DFT results

Task: estimate the r2SCAN ΔSCF on r2SCAN+rVV10 geometries result for a surface Ti atom (bonded to 7 Si, and to F and C of the adsorbate; level with the adsorbate-free surface's top heavy atom; one of 2 alike) beside intact adsorbed CF2 on bare C54-TiSi2(001) (coverage 0.64 per nm²) (remark: its lab check passed, but had no case like this; the thin slab distorts; the surface is metastable, as it has a lower form; its calibration, in a metal, may not carry over; at best metastable, as a reacted form is lower).
Answer: EB(Ti 2p3/2) (EF = 0, calibrated to one experimental line) 453.87 eV

Task: estimate the PBEsol ΔSCF on r2SCAN+rVV10 geometries result for a surface Ti atom (bonded to 5 O, and to Cl of the adsorbate; 0.7 Å below the adsorbate-free surface's top heavy atom; one of 2 alike) beside intact adsorbed AlCl3 on clean anatase TiO2(101) (surface coverage 0.86 nm⁻²) (remark: its lab check passed, but had no case like this; its calibration, in a metal, may not carry over; less sure for a transition metal in a compound).
Answer: Ti 2p3/2 core-level binding energy (CLBE, from the surface's pre-adsorption vacuum level, aligned to one measured peak) 462.92 eV

Q: What does r2SCAN ΔSCF on r2SCAN+rVV10 geometries give for a surface Ti atom (bonded to 5 N, and to Si of the adsorbate; 0.1 Å below the adsorbate-free surface's top heavy atom; one of 2 alike) beside the adsorbed product of the step SiCl3* → SiCl2* + Cl* (earlier: Si2Cl6 dissociates at its bond to SiCl3; SiCl3 = trichlorosilyl) on clean TiN(100) (surface coverage 0.86 nm⁻²) (remark: its lab check passed, but had no case like this; the program warned about the relaxation's electronic state; its calibration, in a metal, may not carry over; the product may have lower forms)?
A: The EB(Ti 2p3/2) (EF = 0, calibrated to one experimental line) is 454.67 eV.

Task: estimate the PBEsol ΔSCF on r2SCAN+rVV10 geometries result for a Ti atom (in I3Ti; bonded to 3 I, and to 2 O of the surface) of reacted TiI4 (split into I3Ti (on Hf and O) and I (on Hf)) on clean monoclinic HfO2(-111) surface (surface coverage 0.76 nm⁻²) (remark: its lab check passed, but had no case like this; its calibration, in a metal, may not carry over; other products may be lower; less sure, as electrons probably drifted into a level that the hole pulls down; less sure for a transition metal in a compound).
Answer: Ti 2p3/2 core-level binding energy (CLBE, from the surface's pre-adsorption vacuum level, aligned to one measured peak) 461.96 eV

Q: What does r2SCAN ΔSCF on r2SCAN+rVV10 geometries give for a Ti atom (bonded to 4 Br, and to O and 2 Ru of the surface) of intact adsorbed TiBr4 on Ru(0001)-p(2×2)-O (θ = 1/4, hcp sites) (surface coverage 0.99 nm⁻²) (remark: its lab check passed, but had no case like this; partly dissociated, with a bond stretched by over 18%; its calibration, in a metal, may not carry over; at best metastable, as a reacted form is lower; a bond of the surface opens; less sure for a transition metal in a compound)?
A: The EB(Ti 2p3/2) (EF = 0, calibrated to one experimental line) is 455.30 eV.

Q: What does LAK ΔSCF on r2SCAN geometries give for an added Ti atom (bonded to 6 O at 1.92 to 2.05 Å; 2.9 Å into the monoclinic HfO2(010) from the electrode's outer plane) at Ti on Hf's site (2.9 Å into the monoclinic HfO2(010) from the electrode's outer plane) in a stack of monoclinic HfO2(010) sandwiched between TiN(001) electrodes with an excess of 7.5 O atoms/nm² (remark: atoms' shifts narrowly missed their lab check; one small model of the interface; a final state screened by an electron from the metal, up to 1 eV under the poorly screened one)?
A: The Ti 2p3/2 core-electron binding energy (CEBE) from the Fermi level, with one-line calibration to experiment is 456.91 eV and the Ti 2p XPS chemical shift from the mean line of the electrode interior in the defect-free stack is 1.89 eV.

Q: What does PBEsol ΔSCF on r2SCAN+rVV10 geometries give for a Ti atom (bonded to 4 Cl, and to 2 O of the surface) of intact adsorbed TiCl4 on AlN(10-10) with one OH adsorbed at each top-layer Al site and one H at each top-layer N site (surface coverage 1.08 nm⁻²) (remark: its lab check passed, but had no case like this; the surface is metastable, as it has a lower form; its calibration, in a metal, may not carry over; less sure, as electrons probably drifted into a level that the hole pulls down; less sure for a transition metal in a compound)?
A: The Ti 2p3/2 core-level binding energy (CLBE, from the surface's pre-adsorption vacuum level, aligned to one measured peak) is 462.62 eV.

Task: estimate the r2SCAN ΔSCF on r2SCAN+rVV10 geometries result for a Ti atom (in Cl3Ti; bonded to 3 Cl, and to 3 O of the surface) of the adsorbed product of the step O-H* + TiCl4 → O-TiCl3* + HCl on (111) facet of MgO, hydroxylated to 13.1 bridging OH per nm² (surface coverage 1.09 nm⁻²) (remark: its lab check passed, but had no case like this; its calibration, in a metal, may not carry over; the product may have lower forms; less sure, as electrons probably drifted into a level that the hole pulls down; less sure for a transition metal in a compound).
Answer: Ti 2p3/2 core-level binding energy (CLBE, from the surface's pre-adsorption vacuum level, aligned to one measured peak) 460.41 eV